Calculated properties

a-In–Ga–Zn–O with cation ratio In:Ga:Zn = 2:1:2, Zn atom (bonded to 4 O; 3.60 Å from the defect) at interstitial H (charge -1; as H on metal; nearest metals Zn at 1.5 Å, Zn at 1.9 Å, Zn at 2.3 Å, In at 2.7 Å and Zn at 3.3 Å)
functional: r²SCAN
remark: not checked against measurements; a learned potential made the glass; usually not the lowest form at this charge; includes a lasting rearrangement of the glass; without the cell's charged background, about 0.2 eV higher per unit of positive charge; with the core hole its sign may differ
initial-state Zn 1s binding energy relative to the average for zinc in the defect-free film: 0.19 eV
defect-induced initial-state shift in the Zn 1s binding energy of the same atom: -0.15 eV

β-Si3N4(0001) with 6.0 OH and 6.0 NH per nm², carrying the product of O-H* + MoO2(acac)2 → O-MoO2(acac)* + Hacac, reaction MoO2(acac)* + H2 → MoHO(OH)(acac)*, 1.50 nm² supercell, gas pressure 10 Pa
functional: transition-state theory on r2SCAN+rVV10
remark: not checked against measurements; the slab has a lower form; with estimated vibrations
log10(ν / s⁻¹) of the reaction out of the adsorbed state at 250 °C: 9.6
log10 k$_{fwd}$ (k$_{fwd}$ in s⁻¹, adsorbed reactant) at 250 °C: -4.8

Ag at the Σ27 (115)[1-10] symmetric tilt grain boundary in fcc Cu, substituting for Cu 0.3 Å from the boundary plane, one solute atom per 1.00 nm²
functional: r²SCAN
remark: this method missed its lab check
impurity segregation energy with respect to the substitutional position in bulk Cu (negative = attractive): -0.06 eV

Se on Mo's site in free-standing monolayer 2H-MoSe2
functional: HSE06
remark: such sites, shapes and spins missed their lab check
spin magnetic moment per supercell, charge state +1: 1 μB
spin magnetic moment per supercell, charge state -1: 1 μB